Computed values

* Si6Ge5Sn (P3m1), neutral Si vacancy (site 4 of 6), 36-atom cell: PBE mean radial shift ⟨Δr⟩ of the defect's first neighbours (negative if inward) -0.530 Å, displacement d_max of the most displaced host atom 1.977 Å
* Ge1 Si1 (P2_1, monoclinic), neutral Si monovacancy (V_Si) (site 7 of 8), calculated in a cell of 32 atoms: r2SCAN mean radial shift ⟨Δr⟩ of the defect's first neighbours (negative if inward) -0.179 Å, displacement d_max of the most displaced host atom 0.348 Å
* Ge3Si3N8 (R-3m), neutral Ge vacancy (4-fold site), 28-atom cell: PBE mean radial shift ⟨Δr⟩ of the defect's first neighbours (negative if inward) 0.169 Å, displacement d_max of the most displaced host atom 0.191 Å
* Ge1 Sb2 Te4 (R3m, rhombohedral), neutral Sb antisite on the Ge site (Sb_Ge), calculated in a cell of 28 atoms: r²SCAN+rVV10 mean radial shift ⟨Δr⟩ of the defect's first neighbours (negative if inward) 0.089 Å, displacement d_max of the most displaced host atom 0.153 Å
* Cd4 S3 Se1 (P-43m, cubic), neutral S antisite on the Se site (S_Se), calculated in a cell of 32 atoms: PBE mean radial shift ⟨Δr⟩ of the defect's first neighbours (negative if inward) -0.085 Å, displacement d_max of the most displaced host atom 0.085 Å
* Na4 O4 Si1 (P-1, triclinic), neutral Na monovacancy (V_Na) (site 1 of 4), calculated in a cell of 36 atoms: PBEsol mean radial shift ⟨Δr⟩ of the defect's first neighbours (negative if inward) 0.106 Å, displacement d_max of the most displaced host atom 0.189 Å
* S2 Se2 Sn1 Ta1 (Pm, monoclinic), neutral S antisite on the Se site (S_Se) (next to 2 Sn and 1 Ta), calculated in a cell of 24 atoms: PBE+D3(BJ) mean radial shift ⟨Δr⟩ of the defect's first neighbours (negative if inward) -0.023 Å, displacement d_max of the most displaced host atom 0.077 Å
* Cd1 Te5 Zn4 (Cm, monoclinic), neutral Cd antisite on the Zn site (Cd_Zn) (site 3 of 4), calculated in a cell of 30 atoms: PBEsol mean radial shift ⟨Δr⟩ of the defect's first neighbours (negative if inward) 0.136 Å, displacement d_max of the most displaced host atom 0.144 Å
* C1 Ge1 Si4 (P3m1, trigonal), neutral Si antisite on the C site (Si_C), calculated in a cell of 24 atoms: PBEsol mean radial shift ⟨Δr⟩ of the defect's first neighbours (negative if inward) 0.276 Å, displacement d_max of the most displaced host atom 0.323 Å
* epsilon-FeSi, neutral Si antisite on the Fe site (Si_Fe), calculated in a cell of 32 atoms: PBE mean radial shift ⟨Δr⟩ of the defect's first neighbours (negative if inward) 0.022 Å, displacement d_max of the most displaced host atom 0.163 Å
* Hg6 S3 Se2 Te1 (P3m1, trigonal), neutral Hg monovacancy (V_Hg) (site 5 of 6), calculated in a cell of 36 atoms: PBE mean radial shift ⟨Δr⟩ of the defect's first neighbours (negative if inward) -0.021 Å, displacement d_max of the most displaced host atom 0.213 Å
* Al10 Mo1 W1 (P312, trigonal), neutral W antisite on the Al site (W_Al) (site 5 of 5), calculated in a cell of 36 atoms: PBE mean radial shift ⟨Δr⟩ of the defect's first neighbours (negative if inward) -0.019 Å, displacement d_max of the most displaced host atom 0.051 Å